DFT results

Formula, Symmetry, Case, Method, Remark, Formation energy [eV]
TiCu4Te4, I-42m, "neutral vacant Ti site (Va_Ti), pure-element reservoirs, 36-atom supercell", PET-OMat-S (machine-learned potential), -, 2.58
Ti4PbZnN2, P-6m2, "neutral vacant Ti site (Va_Ti) (site 1 of 2), pure-element reservoirs, 32-atom supercell", BEEF-vdW, doubtful: it includes the strain energy of another functional's geometry, 2.98
AlIn2P2As, P3m1, "neutral vacant In site (Va_In) (site 1 of 4), pure-element reservoirs, 48-atom supercell", GGA-PBEsol, doubtful, 2.85
Al3PtY3Ge2, P-62m, "neutral Ge on the Al site (Ge_Al), pure-element reservoirs, 27-atom supercell", PET-MAD-S 1.6 (machine-learned potential), -, 0.75